InGaN<sub>2</sub> (indium gallium nitride) [#31], (100) surface, 6.7 Å film; GGA-PBEsol; surface energy: 1.43 J/m²
WCrN2 [I4mm]; SevenNet-l3i5 (machine-learned potential); formation energy: -0.14 eV per atom
PtPdGe<sub>2</sub> (platinum palladium germanide) [#26]; PET-OMat-S (machine-learned potential); shear modulus (Hill average): 46.67 GPa; Young's modulus (Hill average): 125.2 GPa; Poisson's ratio (Hill average): 0.342; longitudinal speed of sound in a polycrystal: 4.187 km/s; transverse speed of sound in a polycrystal: 2.053 km/s; elastic Debye temperature: 268.3 K
Ta, (001) film, about 10 Å thick, with Au for the outermost Ta; optB86b-vdW; density of states within about 0.2 eV of the Fermi level: 0.935 states/eV per atom
TiPdSi<sub>2</sub> (titanium palladium silicide) [#31], (100) surface, 7.8 Å film; r²SCAN (remark: doubtful: it includes the strain energy of another functional's geometry); surface energy: 1.17 J/m²
WS2, neutral S-on-W antisite in a sheet, 36-atom cell; GGA-PBEsol; ionization potential: 5.26 eV
Hf<sub>4</sub>CN<sub>3</sub> [#65], Zr at the Hf position (next to 2 C and 4 N), 6.25% Zr; r²SCAN; density of states within about 0.4 eV of the Fermi level: 0.255 states/eV per atom
B1 hafnium monocarbide, (110) surface, 4.8 Å film; DFT-LDA; computed band gap: 0.00 eV
Sc2O3 [R-3], (11-20) surface, 10.7 Å film; GGA-PBE (remark: doubtful: it includes the strain energy of another functional's geometry); surface energy: 1.33 J/m²
CoSb<sub>2</sub>Te<sub>4</sub> [#166], free-standing 2D crystal, 1 layer; rev-vdW-DF2; net magnetic moment: 0.15 μB per atom
iron, (001)-oriented film, about 8 Å thick; GGA-PBEsol (remark: doubtful: the cells may be in different spin or electronic states, so their differences needn't come from the stated change); work function: 5.03 eV
thorium dodecaboride [#225], (001) surface, 7.6 Å film; GGA-PBEsol; work function: 5.02 eV